DFT results

Within r²SCAN+rVV10//rev-vdW-DF2, the reaction Ru(tmm)(CO)3* → Ru(CH2C(CH)CH2)(CO)3* + H* on Ru(10-15) (tmm: trimethylenemethane) (remark: the same calculation in rev-vdW-DF2 missed its lab check; it probably has a faster way to split) is found to have an activation barrier from the adsorbed reactant of 0.73 eV and an energy of the transition state relative to the gas-phase reactant of -4.70 eV.

Within r²SCAN+rVV10//rev-vdW-DF2, the reaction SiCl3OC(CH3)(CHC(CH3)(O))* → acac* + SiCl3* on Si-terminated IrSi(011) (axes b < a < c) (acac: acetylacetonate) (remark: the same calculation in rev-vdW-DF2 missed its lab check; a lower, chelated state may have been missed) is found to have an activation barrier from the adsorbed reactant of 1.77 eV.

the dissociation of Al(CH3CH(CH2)CH3)(Me-amd)* into Al(Me-amd)* and CH3CH(CH2)CH3* on Al/Ni-terminated NiAl(110) (Me-amd: N,N'-dimethylacetamidinate) was studied in optB88-vdW//rev-vdW-DF2 (remark: the same calculation in rev-vdW-DF2 missed its lab check), where its activation barrier from the adsorbed reactant equals 0.92 eV.

the reaction SiHF2* → SiF2* + H* on Si-terminated C49-TiSi2(021) (axes a < c < b) was studied in optB88-vdW//rev-vdW-DF2 (remark: the same calculation in rev-vdW-DF2 missed its lab check; the barrier may be too low, as DFT didn't follow the whole path), where its activation barrier from the adsorbed reactant equals 0.55 eV.

H atom transfer from adsorbed SiHF3 to the Si-terminated Mo5Si3(110) surface, leaving SiF3* was studied in r²SCAN+rVV10//rev-vdW-DF2 (remark: the same calculation in rev-vdW-DF2 missed its lab check; the saddle is mainly another motion than the bond's breaking), where its activation barrier from the adsorbed reactant equals 0.14 eV and its energy of the transition state relative to the gas-phase reactant equals -0.14 eV.

Within rev-vdW-DF2, the reaction MoH2Cp2* → MoHCp2* + H* on Mo(110) precovered with 4.6 H per nm² (cell cross-section 1.75 nm^2) (remark: this method missed its lab check on clean surfaces' barriers) is found to have an activation barrier from the adsorbed reactant of 0.30 eV and an energy of the transition state relative to the gas-phase reactant of -4.18 eV.

the dissociation of CH3CCH* into CH3CC* and H* on Si-terminated hexagonal MoSi2(10-11) was studied in optB88-vdW//rev-vdW-DF2 (remark: the same calculation in rev-vdW-DF2 missed its lab check; a much lower path may exist), where its activation barrier from the adsorbed reactant equals 1.55 eV and its energy of the transition state relative to the gas-phase reactant equals -1.01 eV.

the elementary step Mo(NH2)F* → Mo(HF)(NH)* on β-Mo2N(001) with Mo/N termination was studied in r²SCAN+rVV10//rev-vdW-DF2 (remark: the same calculation in rev-vdW-DF2 missed its lab check), where its activation barrier from the adsorbed reactant equals 2.57 eV.

Within rev-vdW-DF2, the reaction Ru(acac)2(CO)2* → Ru(acac)(CO)2* + acac* on Ru/Si-terminated CsCl-type RuSi(110) (acac: acetylacetonate) (remark: this method missed its lab check; DFT didn't follow the whole path) is found to have an activation barrier from the adsorbed reactant of 0.79 eV and an energy of the transition state relative to the gas-phase reactant of -0.20 eV.

the surface reaction SiICH3* → SiCH3* + I* on the Si-terminated PtSi(011) surface (axes b < a < c) was studied in optB88-vdW//rev-vdW-DF2 (remark: the same calculation in rev-vdW-DF2 missed its lab check), where its activation barrier from the adsorbed reactant equals 0.10 eV.

Within optB88-vdW//rev-vdW-DF2, the surface reaction AlH3* → AlH2* + H* on the Al-terminated γ-TiAl(110) surface (remark: the same calculation in rev-vdW-DF2 missed its lab check) is found to have an activation barrier from the adsorbed reactant of 0.02 eV and an energy of the transition state relative to the gas-phase reactant of -1.90 eV.

the O-transfer step from adsorbed CHC(O)CF(O)O to the Cu(111) surface, CHC(O)CF(O)O* → CHC(O)CFO* + O* was studied in rev-vdW-DF2 (remark: this method missed its lab check), where its activation barrier from the adsorbed reactant equals 0.29 eV.

HBr* dissociation to Br* and H* on the Si-terminated NbSi2(10-12) surface was studied in optB88-vdW//rev-vdW-DF2 (remark: the same calculation in rev-vdW-DF2 missed its lab check; the saddle is mainly another motion than the bond's breaking), where its activation barrier from the adsorbed reactant equals 0.11 eV and its energy of the transition state relative to the gas-phase reactant equals -0.18 eV.

the loss of one Br atom from adsorbed Al(CH3)BrCl to the Al/Sc-terminated Al3Sc(111) surface, leaving Al(CH3)Cl* and Br* was studied in optB88-vdW//rev-vdW-DF2 (remark: the same calculation in rev-vdW-DF2 missed its lab check), where its activation barrier from the adsorbed reactant equals 0.07 eV and its energy of the transition state relative to the gas-phase reactant equals -1.82 eV.

Within optB88-vdW//rev-vdW-DF2, the H-transfer step from adsorbed SiHCl to the Co(0001) surface, SiHCl* → SiCl* + H* (remark: the same calculation in rev-vdW-DF2 missed its lab check; the path may rise further; only an estimate, as no saddle converged; further bonds break past the saddle) is found to have an activation barrier from the adsorbed reactant of 0.39 eV.

Within optB88-vdW//rev-vdW-DF2, the reaction BC* → B* + C* on Ir(111) (remark: the same calculation in rev-vdW-DF2 missed its lab check) is found to have an activation barrier from the adsorbed reactant of 0.95 eV.

Within rev-vdW-DF2, N(CH3)2 transfer from adsorbed Al(N(CH3)2)2Cl to the Al-terminated Al3Ta(110) surface to leave adsorbed Al(N(CH3)2)Cl (remark: this method missed its lab check) is found to have an activation barrier from the adsorbed reactant of 0.97 eV and an energy of the transition state relative to the gas-phase reactant of -2.14 eV.

Ta(NH)I2* + HI* formation from Ta(HI)(NH)I2* on the (10-11) plane of ε-TaN with a terminating N layer was studied in optB88-vdW//rev-vdW-DF2 (remark: the same calculation in rev-vdW-DF2 missed its lab check; only an estimate, as no saddle converged), where its activation barrier from the adsorbed reactant equals 0.07 eV.

the reaction W((CH3)3CN)2(N(CH3)2)2* → W((CH3)3CN)2(CH3NCH2)(N(CH3)2)* + H* on W(110) was studied in r²SCAN+rVV10//rev-vdW-DF2 (remark: the same calculation in rev-vdW-DF2 missed its lab check), where its activation barrier from the adsorbed reactant equals 0.51 eV and its energy of the transition state relative to the gas-phase reactant equals -4.68 eV.

Within r²SCAN+rVV10//rev-vdW-DF2, the reaction Al(CH3)(Cp)* → Al(CH3)* + (Cp)* on Al-terminated θ-CuAl2(001) (remark: the same calculation in rev-vdW-DF2 missed its lab check; a bond is so stretched that an adsorbate may be little more than its pieces) is found to have an activation barrier from the adsorbed reactant of 0.01 eV.

H atom transfer from adsorbed CH3OH to the Si-terminated Mo3Si(110) surface, leaving CH2OH* was studied in optB88-vdW//rev-vdW-DF2 (remark: the same calculation in rev-vdW-DF2 missed its lab check; the barrier may be too low, as DFT didn't follow the whole path), where its activation barrier from the adsorbed reactant equals 1.38 eV and its energy of the transition state relative to the gas-phase reactant equals 0.60 eV.

Within r²SCAN+rVV10//rev-vdW-DF2, the reaction Ir(acac)2* → Ir(acac)* + acac* on Al/Ir-terminated IrAl(110) (acac: acetylacetonate) (remark: the same calculation in rev-vdW-DF2 missed its lab check; DFT didn't follow the whole path) is found to have an activation barrier from the adsorbed reactant of 1.72 eV.

the decomposition SiClF3* → SiF3* + Cl* over Ni-terminated δ-Ni2Si(100), indexed with b < a < c was studied in r²SCAN+rVV10//rev-vdW-DF2 (remark: the same calculation in rev-vdW-DF2 missed its lab check), where its activation barrier from the adsorbed reactant equals 0.29 eV and its energy of the transition state relative to the gas-phase reactant equals -0.36 eV.

the reaction SiH3N(C(CH3)(NCH3))(CH3)* → Me-amd* + SiH3* on Si-terminated CoSi2(111) (Me-amd: N,N'-dimethylacetamidinate) was studied in RPBE//rev-vdW-DF2 (remark: the reactant is unbound in this method, so this means little), where its activation barrier from the adsorbed reactant equals 0.99 eV.

the reaction Ti(CH3NCH2)* → Ti* + CH3NCH2* on Si/Ti-terminated Ti5Si3(0001) was studied in optB88-vdW//rev-vdW-DF2 (remark: the same calculation in rev-vdW-DF2 missed its lab check; its magnetic state may differ from rev-vdW-DF2's), where its activation barrier from the adsorbed reactant equals 0.66 eV.

Within RPBE//rev-vdW-DF2, the elementary step *Ti(NH)I → *Ti(HI)N on the N/Ti-terminated (100) surface of TiN is found to have an activation barrier from the adsorbed reactant of 2.84 eV.

ligand detachment on Al-terminated Al3Ti(110) (Al(CH3CH(CH2)CH3) → Al + CH3CH(CH2)CH3, all species adsorbed) was studied in RPBE//rev-vdW-DF2, where its activation barrier from the adsorbed reactant equals 1.24 eV.

the H-transfer step from adsorbed CH3C(CH2)NC to the Ni(111) surface, CH3C(CH2)NC* → CH3C(CH)NC* + H* was studied in optB88-vdW//rev-vdW-DF2 (remark: the same calculation in rev-vdW-DF2 missed its lab check), where its activation barrier from the adsorbed reactant equals 0.58 eV.

Within RPBE//rev-vdW-DF2, the bond scission of adsorbed CH3N(CH3)CH2CN(CH2)CH3 that gives CH3N(CH2)CCH2* and N(CH3)2* on the Si-terminated (111) surface of NiSi2 is found to have an activation barrier from the adsorbed reactant of 0.52 eV.

Within r²SCAN+rVV10//rev-vdW-DF2, the decomposition of adsorbed Al(N(CH3)2)3Cl to adsorbed Al(N(CH3)2)3 and adsorbed Cl on CoAl(110) terminated by both Al and Co (remark: the same calculation in rev-vdW-DF2 missed its lab check; the slab's lower magnetic state isn't used) is found to have an activation barrier from the adsorbed reactant of 0.43 eV.